H-terminated Si(001)-(2×1), reaction H* + H* → H2(g) (recombinative desorption; both atoms leave one Si atom) with both atoms from the first of two neighbouring top atoms that aren't dimerised (SiH-H and GeH-H), 2.36 nm² cell by transition-state theory on ωB97M-V//r²SCAN+rVV10 with a CCSD(T) cluster correction (remark: r2SCAN+rVV10 missed its lab check on barriers) → log₁₀ of the first-order rate constant for barrier crossing at 400 °C, in s⁻¹ -1.8, log₁₀ of the first-order rate constant for barrier crossing at 600 °C, in s⁻¹ 1.8, log₁₀ of the first-order rate constant for barrier crossing at 800 °C, in s⁻¹ 4.0, log₁₀ of the first-order rate constant for barrier crossing at 1000 °C, in s⁻¹ 5.5
clean Si(001)-(2×1) with one subsurface Ge atom just below the reaction site, reaction PH3(g) → PH2* + H* (dissociative adsorption) at the two atoms of one dimer (bare Si and bare Si), 2.36 nm² cell by transition-state theory on rev-vdW-DF2//r²SCAN+rVV10 (remark: r2SCAN+rVV10 missed its lab check on barriers) → log10[k(1000 °C)/s⁻¹], starting from the adsorbed state 10.1
hydroxylated (101) face of α-cristobalite (SiO2) bearing 4.9 Q³ silanols per nm², etch step (*O)3TiF + HF(g) + H2O(g) → (*O)2TiF2···*OH + H2O(g) (HF adding across the Ti-O back bond, with H2O as the proton's relay; Ti in place of the reacting Si atom), 1.63 nm² cell by transition-state theory on HSE06-D3(BJ)//r²SCAN+rVV10 with a CCSD(T) cluster correction (remark: r2SCAN+rVV10 missed its lab check on barriers; a lower adsorbed state, with the proton already passed, may exist; the products lie above the transition state) → log base 10 of the per-second reaction rate constant of the adsorbed species at 25 °C 7.9, log base 10 of the per-second reaction rate constant of the adsorbed species at 250 °C 9.8, log base 10 of the per-second reaction rate constant of the adsorbed species at 600 °C 10.9
otherwise H-passivated 4H-SiC(000-1) surface with bilayer-high steps, reaction SiH2Cl* + H* → SiH2* + HCl(g) (elimination from an adsorbed fragment; the group's Cl leaves with the other site's H, and its Si atom bonds to that site) at two neighbouring atoms of a step's edge (Si-SiH2Cl and Si-H), 2.62 nm² cell by transition-state theory on HSE06-D3(BJ)//r²SCAN+rVV10 (remark: not checked against measurements) → log₁₀ of the first-order rate constant for barrier crossing at 1100 °C, in s⁻¹ 4.2, log₁₀ of the first-order rate constant for barrier crossing at 1350 °C, in s⁻¹ 5.7, log₁₀ of the first-order rate constant for barrier crossing at 1600 °C, in s⁻¹ 6.7
β-Si3N4(0001) slab capped with 6.0 NH2/nm² and 6.0 NH/nm², etch step (*N)2(*NH)Si(OH) + HF(g) + H2O(g) → (*N)2SiF(OH)···*NH2 + H2O(g) (HF adding across the Si-N back bond (to *NH), with H2O as the proton's relay), 1.50 nm² cell by transition-state theory on RPBE//r²SCAN+rVV10 (remark: r2SCAN+rVV10 missed its lab check on barriers; the products lie above the transition state) → log base 10 of the per-second reaction rate constant of the adsorbed species at 25 °C -10.2, log base 10 of the per-second reaction rate constant of the adsorbed species at 250 °C -0.8, log base 10 of the per-second reaction rate constant of the adsorbed species at 600 °C 4.2
H-passivated Si(001)-(2×1) with a single Ga atom in the closest equivalent top-layer position that has no bond to the reaction site, reaction H* + H* → H2(g) (recombinative desorption) at the two atoms of one dimer (Si-H and Si-H), no H on Ga, 2.36 nm² cell by transition-state theory on rev-vdW-DF2//r²SCAN+rVV10 (remark: r2SCAN+rVV10 missed its lab check on barriers) → log₁₀ of the first-order rate constant for barrier crossing at 400 °C, in s⁻¹ -4.8, log₁₀ of the first-order rate constant for barrier crossing at 600 °C, in s⁻¹ -0.6, log₁₀ of the first-order rate constant for barrier crossing at 800 °C, in s⁻¹ 2.0, log₁₀ of the first-order rate constant for barrier crossing at 1000 °C, in s⁻¹ 3.8
otherwise H-passivated Ge(110) surface, reaction CH3* + H* → CH4(g) (recombinative desorption) at two bonded surface atoms (Ge-CH3 and Ge-H), 1.36 nm² cell by transition-state theory on r²SCAN+rVV10 (remark: this method missed its lab check on barriers; a higher saddle may lie on the way; the surface rearranged as it relaxed) → log₁₀ of the first-order rate constant for barrier crossing at 300 °C, in s⁻¹ -8.6, log₁₀ of the first-order rate constant for barrier crossing at 400 °C, in s⁻¹ -5.3, log₁₀ of the first-order rate constant for barrier crossing at 500 °C, in s⁻¹ -2.9
GaAs(110) surface without adsorbates, reaction Zn (adatom) + Ga (top layer) → Zn (top layer) + Ga (adatom) (an adatom's exchange into the top layer), 1.35 nm² cell by transition-state theory on rev-vdW-DF2//r²SCAN+rVV10 (remark: not checked against measurements) → log₁₀ of the first-order rate constant for barrier crossing at 400 °C, in s⁻¹ 5.0, log₁₀ of the first-order rate constant for barrier crossing at 550 °C, in s⁻¹ 6.4, log₁₀ of the first-order rate constant for barrier crossing at 700 °C, in s⁻¹ 7.4
hydroxyl-covered α-Al2O3(0001) surface bearing 15.3 bridging OH groups nm⁻², reaction O-AlMe(OiPr)* + O3 → O-Al(OiPr)(OOOMe)* (oxidant's insertion; following O-H* + AlMe2(OiPr) → O-AlMe(OiPr)* + CH4; the grafted Al is bonded to one O and one OH of the surface), 1.37 nm² cell by transition-state theory on ωB97M-V//r²SCAN+rVV10 (remark: not checked against measurements; a barrierless path may exist; a higher saddle may lie on the way; a lower path may exist; one determinant describes ozone poorly; the saddle covers only a later part of the step; the saddle may be that of another motion) → log10(k/s⁻¹) from the start of the reaction path at 100 °C 10.3, log10(k/s⁻¹) from the start of the reaction path at 200 °C 10.7, log10(k/s⁻¹) from the start of the reaction path at 300 °C 11.0, log10(k/s⁻¹) from the start of the reaction path at 400 °C 11.1
fluorinated (-111) surface of monoclinic ZrO2 with 18.0 F atoms per nm², ligand transfer F* + AlCl3 → Cl* + AlFCl2, which hands Cl to a top Zr atom (originally bonded to 5 F and 3 O), 1.33 nm² cell by transition-state theory on r²SCAN+rVV10 (remark: this method missed its lab check on barriers; a higher saddle may lie on the way; the products lie above the transition state; the starting site has a lower form; the surface is metastable, as it has a lower form) → log10 of the kinetic constant in s⁻¹ for the adsorbed molecule passing over the barrier at 150 °C 4.1, log10 of the kinetic constant in s⁻¹ for the adsorbed molecule passing over the barrier at 250 °C 5.7, log10 of the kinetic constant in s⁻¹ for the adsorbed molecule passing over the barrier at 350 °C 6.8